First-principles data

Within r²SCAN+SOC, the (010) facet of ordered Hg0.5Zn0.5Se0.5Te0.5 (space group Pmn21, no. 31) (8.7 Å slab) is found to have a surface energy of 0.15 J/m².